Within GGA-PBE, Al6Ga2P7N in Cm (remark: doubtful: the result may have an error that comes from the set-up or the analysis) is found to have a d_max from Al to its first coordination shell of 2.364 angstrom.
Within GGA-PBEsol, GaN (+1.5% biaxial strain parallel to (11-20)) (remark: doubtful) is found to have a (11-20) out-of-plane strain of -0.910 %.
Within SevenNet-l3i5+D3(BJ) (machine-learned potential), SnGeSi2O8 in Pm (+0.75% biaxial strain in the (001) plane) is found to have an E_strain of 1.224 meV per atom and an average in-plane stress (tensile positive) of 2.797 GPa.
In2GaPSb2 in P3m1 was studied in DFT-LDA, where its wavenumber of the lowest-lying optical phonon at the Brillouin zone centre (negative if imaginary) equals 34.36 cm-1.
Cd3Hg2S3Se2 in R3m (-0.5% biaxial strain in the (0001) plane) was studied in GGA-PBE (remark: without LO-TO splitting), where its highest optical phonon frequency at Γ equals 269 cm-1.
Within GGA-PBEsol, GeSiO4 in P21 (+1.6% uniaxial strain along [001], other dimensions held) is found to have a minimum first-shell distance around Si of 1.619 angstrom and a d_max from Si to its first coordination shell of 1.631 angstrom.
Cd2SeTe in P3m1 (+1.6% biaxial strain parallel to (0001)) was studied in HSE06@PBE, where its theoretical direct gap E_g,dir equals 0.839 eV.
K3RbNa4Te4 in P-43m was studied in GGA-PBEsol, where its a equals 7.760 angstrom, its ρ equals 2.861 g cm⁻³ and its average nearest-neighbor distance equals 3.341 angstrom.
Sc2GaY2N5 in I4/mmm (under uniaxial strain of +1% in the [100] direction) was studied in LAK, where its E_strain equals 1.174 meV per atom and its σ (uniaxial, tension positive) equals 2.936 GPa.
Within GGA-PBE, rock-salt RbI in Fm-3m (at 1 GPa) is found to have an average high-frequency dielectric constant of 2.840. Measurements on RbI (rock-salt, Fm-3m) at ambient pressure find an electronic permittivity of 2.63 (square of optical refractive index).
Within GFN1-xTB (tight binding), W4S7Te in Cm (under uniaxial strain of -0.8% in the [100] direction) is found to have a hole effective mass (harmonic mean over directions) of 0.684 m0, an E_strain of 0.662 meV per atom and a σ (uniaxial, tension positive) of -1.537 GPa.
Within GGA-PBE, Nb2CN in P3m1 is found to have a mean atomic volume of 14 Å^3/atom.